Computed values

formula & symmetry & theory & result \\
\hline
BaSrNiH$_4$ & Cmcm & HSE06 & crystallographic density D$_x$ 4.315 g/cm3; avg. NN distance r$_{NN}$ 2.065 Å; a-axis lattice constant 5.538 Å; b-axis lattice constant 14.46 Å; lattice constant c 5.527 Å; average distance from Sr to its 8 nearest neighbors 2.624 Å \\
Hf$_6$Nb$_6$SnSi$_3$ & R-3 & r2SCAN & crystallographic density D$_x$ 10.28 g/cm3; avg. NN distance r$_{NN}$ 2.665 Å; a-axis lattice constant 7.502 Å; lattice constant c 18.20 Å; average distance from Si to its 12 nearest neighbors 2.929 Å; average distance from Sn to its 12 nearest neighbors 3.044 Å \\
Nb$_{16}$ZrV & C2/m & r2SCAN & crystallographic density D$_x$ 8.361 g/cm3; avg. NN distance r$_{NN}$ 2.826 Å; a-axis lattice constant 10.39 Å; b-axis lattice constant 9.892 Å; lattice constant c 6.612 Å; angle between the a and c axes of the conventional cell 107.9 degrees \\
Zn3BiI3 & Pm & r2SCAN & crystallographic density D$_x$ 5.238 g/cm3; avg. NN distance r$_{NN}$ 2.667 Å; a-axis lattice constant 7.298 Å; b-axis lattice constant 4.486 Å; lattice constant c 7.611 Å; angle between the a and c axes of the conventional cell 91.05 degrees \\
ordered Ba$_{0.75}$Ca$_{0.25}$S & Cmmm & HSE06 & crystallographic density D$_x$ 3.956 g/cm3; avg. NN distance r$_{NN}$ 3.068 Å; a-axis lattice constant 8.837 Å; b-axis lattice constant 12.48 Å; lattice constant c 4.416 Å; average distance from Ba to its 6 nearest neighbors 3.159 Å \\
Ti$_3$Ru$_3$IrPt$_2$Sn$_3$ & Imm2 & r2SCAN & crystallographic density D$_x$ 12.14 g/cm3; avg. NN distance r$_{NN}$ 2.744 Å; a-axis lattice constant 4.153 Å; b-axis lattice constant 12.45 Å; lattice constant c 7.330 Å; average distance from Ir to its 12 nearest neighbors 2.809 Å \\
Zr$_4$Nb$_4$BiSb$_3$ & Amm2 & r2SCAN & crystallographic density D$_x$ 8.436 g/cm3; avg. NN distance r$_{NN}$ 2.934 Å; a-axis lattice constant 5.860 Å; b-axis lattice constant 5.868 Å; lattice constant c 15.01 Å; average distance from Sb to its 9 nearest neighbors 2.944 Å \\
La$_2$Pt$_2$GaGe$_5$ & Amm2 & r2SCAN & crystallographic density D$_x$ 9.034 g/cm3; avg. NN distance r$_{NN}$ 2.639 Å; a-axis lattice constant 6.375 Å; b-axis lattice constant 6.372 Å; lattice constant c 9.963 Å; average distance from Ga to its 4 nearest neighbors 2.617 Å \\
Co$_3$Ga$_2$SnGe & C2/c & r2SCAN & crystallographic density D$_x$ 8.611 g/cm3; avg. NN distance r$_{NN}$ 2.425 Å; a-axis lattice constant 5.839 Å; b-axis lattice constant 11.55 Å; lattice constant c 5.809 Å; angle between the a and c axes of the conventional cell 91.26 degrees \\
HfV$_2$Ag$_2$ & Cmcm & r2SCAN & crystallographic density D$_x$ 9.852 g/cm3; avg. NN distance r$_{NN}$ 2.716 Å; a-axis lattice constant 4.309 Å; b-axis lattice constant 17.93 Å; lattice constant c 4.330 Å; average distance from V to its 8 nearest neighbors 2.725 Å \\
K$_2$CoF$_6$ & Fm-3m & r2SCAN & crystallographic density D$_x$ 3.083 g/cm3; avg. NN distance r$_{NN}$ 2.079 Å; a-axis lattice constant 8.148 Å; average distance from K to its 12 nearest neighbors 2.887 Å \\
Ti$_5$WRu$_6$ & Immm & r2SCAN & crystallographic density D$_x$ 9.845 g/cm3; avg. NN distance r$_{NN}$ 2.647 Å; a-axis lattice constant 4.342 Å; b-axis lattice constant 6.144 Å; lattice constant c 13.02 Å; average distance from Ti to its 8 nearest neighbors 2.658 Å \\